We ran r2SCAN meta-GGA on a vacant O site with NH introduced, located close to where amorphous SiO$_{2}$ meets amorphous InGaZnO$_{4}$ in model 2 (0.5 Å into the a-InGaZnO$_{4}$ from interface 2) (remark: one site in one model; the passivant doesn't stay bonded at the defect; not checked against measurements) and found that its dissociation energy into the defect plus a free NH radical (positive if bound), charge +1 conserved is 5.00 eV.